Simulation summary

When phosphorus substituting for sulfur (PS) (next to 1 Ag, 1 In and 2 Sb) in orthorhombic InAgSbS4 (Imma) (sublattice concentration 1/16) is calculated with r2SCAN, the density of states within about 0.4 eV of the Fermi level is 0.267 states/eV per atom.
When Ba2La2SbAs (Cmcm) is calculated with PBEsol (remark: doubtful: it relaxed to a cell whose proportions differ from the given one's by over 8%), the longitudinal speed of sound in a polycrystal is 3.082 km/s, the transverse speed of sound in a polycrystal is 1.621 km/s and the elastic Debye temperature is 166.2 K.
We ran SevenNet-0+D3(BJ) (machine-learned potential) on a neutral oxygen vacancy (VO) (4-fold site) in orthorhombic TiCaO3 (Imma) (40-atom simulation cell, with respect to the elemental phases) and found that its formation energy is 5.53 eV.
We ran r2SCAN+D3(BJ)+SOC on a neutral germanium vacancy (VGe) in tetragonal ZrLaGe (P4/nmm) (24-atom simulation cell, with respect to the elemental phases) (remark: doubtful: it includes the strain energy of another functional's geometry) and found that its formation energy is 3.65 eV.
We ran PBEsol on a (100) thin film of CuYbSb2 (~13 Å thick) and found that its work function is 4.01 eV.
When tetragonal AuPtTi (P4/nmm) is calculated with r2SCAN, the volume is 16.2 Å³ per atom.
We ran WC on In2B2As3Sb (Cm) and found that its density of states within about 0.4 eV of the Fermi level is 0.163 states/eV per atom.
We ran SevenNet-l3i5 (machine-learned potential) on monoclinic Ni7Ir3 (C2/m) and found that its lowest optical phonon at the zone centre (negative if imaginary) is 75.15 cm⁻¹.
When tin substituting for nickel (SnNi) in orthorhombic Ni2MgO4 (Cmcm) (sublattice concentration 1/12) is calculated with r2SCAN, the lattice constant a is 2.879 Å, the lattice constant b is 9.422 Å, the lattice constant c is 9.392 Å, the mean distance from the doped site to its 6 nearest neighbours is 2.039 Å and the change in volume per atom is 3.275 %.
We ran HSE06 on trigonal Zr2HfPb3O9 (P3m1) and found that its calculated widest gap near the Fermi level is 4.199 eV and its calculated gap between filled and empty levels is 4.199 eV.
When ZrNb2N (P4/nmm) is calculated with MS-B86bl, the density of states within about 0.2 eV of the Fermi level is 0.699 states/eV per atom.
We ran HSE06 on orthorhombic Cd5SeTe4 (Imm2) and found that its volume is 34.0 Å³ per atom.
When monoclinic NiPdFeCo (P2/m) is calculated with PBEsol, the lattice constant a is 4.449 Å, the lattice constant b is 2.558 Å, the lattice constant c is 4.464 Å, the density is 9.792 g/cm³, the mean distance to the nearest neighbour is 2.527 Å and the mean distance from Pd to its 12 nearest neighbours is 2.560 Å.
When monoclinic Pb4TeSO10 (Cm) is calculated with evGW0@r2SCAN, the calculated band gap is 4.17 eV.
When monoclinic Bi2In4Li2SeS3 (C2) is calculated with BEEF-vdW (remark: doubtful: it includes the strain energy of another functional's geometry), the energy of mixing from LiIn2BiSe2 and LiIn2BiS2 in the I-4m2 structure is 0.436 meV/atom.
When V4FeCo3Pt2Ni6 (C2) is calculated with PBEsol, the volume is 11.6 Å³ per atom.
When a neutral lanthanum vacancy (VLa) (16-fold site) in tetragonal Zn2Pd5La2 (P4/mmm) (36-atom simulation cell, with respect to the elemental phases) is calculated with PBEsol (remark: doubtful), the formation energy is 3.67 eV.
When cobalt substituting for nickel (CoNi) (site 1 of 2) in rhombohedral IrNi2MgO6 (R3) (sublattice concentration 1/8) is calculated with GAM (remark: doubtful: it includes the strain energy of another functional's geometry), the substitution energy is 0.00 eV.
When monoclinic MoSc3N4 (P2/c) is calculated with r2SCAN, the shortest distance between two atoms is 2.146 Å.
When selenium substituting for bromine (SeBr) (site 1 of 2) in triclinic Sc4BBr3Cl2 (P-1) (sublattice concentration 1/9) is calculated with MACE-MPA-0 (machine-learned potential), the substitution energy is 0.30 eV.
When Sr2Ag3ZnAl4 (P-4m2) is calculated with HSE06, the density of states within about 0.4 eV of the Fermi level is 0.399 states/eV per atom.
When a (001) thin film of Cu2AuPd2 (thickness ≈ 9 Å, indexed as {110} in the underlying tetragonal cell) is calculated with HSEsol, the density of states within about 0.2 eV of the Fermi level is 0.259 states/eV per atom.
When a neutral palladium vacancy (VPd) (site 3 of 3) in tetragonal Pd4CaSr2Sb3 (P-4m2) (supercell size: 30 atoms) is calculated with r2SCAN, the density of states within about 0.4 eV of the Fermi level is 0.440 states/eV per atom.
We ran HSE06 on a (100) thin film of Sn3IrLa (thickness: approx. 10 Å, indexing: ordered cell, substitution: Al for outermost Sn) and found that its work function is 3.96 eV.
We ran PBEsol on trigonal MnLaSbO6 (P312) and found that its lowest optical phonon at the zone centre (negative if imaginary) is 121.0 cm⁻¹.
When the (010) surface of monoclinic In2CdCu2Se5 (Cm) (6.2 Å thick) is calculated with HSE06, the calculated band gap is 0.36 eV.
We ran PBEsol on chlorine substituting for oxygen (ClO) (4-fold site) in hexagonal ScRbSe2O6 (P63mc) (sublattice concentration 1/24) and found that its substitution energy is 1.83 eV.
When InSb2Se (R3m) is calculated with r2SCAN, the density of states within about 0.2 eV of the Fermi level is 0.380 states/eV per atom and the mean Fermi velocity is 5.991 10⁵ m/s.
When the (110) surface of tetragonal ZnCo3 (P4/mmm) (7.1 Å thick) is calculated with r2SCAN, the net magnetic moment is 1.32 μB per atom.
When LaPtRhGe2 (P4/nmm) is calculated with r2SCAN, the density of states within about 0.2 eV of the Fermi level is 0.411 states/eV per atom.
We ran LDA on monoclinic Al2GaTe3 (C2/m) and found that its calculated band gap is 1.28 eV.
We ran MACE-MPA-0 (machine-learned potential) on arsenic substituting for aluminum (AsAl) (next to 1 N) in rhombohedral Al8C3N4 (R-3m) (sublattice concentration 1/24) and found that its substitution energy is 3.48 eV.